First-principles data

At the Boltzmann equation in PET-OMat, on a structure that the potential relaxed and DFT didn't level, VScO3 (#73) (temperature: 300) shows a mean frequency-normalised phonon linewidth at 300 K from MLIP-based Boltzmann transport of 1.43 %, a coherence fraction κC/κL at 300 K (MLIP, BTE) of 9.30 %, a τ_4ph⁻¹/τ_tot⁻¹ for heat-carrying phonons at T = 300 K (machine-learned potential, Boltzmann equation) of 2.7 % and a phonon mean free path at 50% cumulative lattice thermal conductivity at 300 K (BTE, machine-learning potential) of 59.0 nm.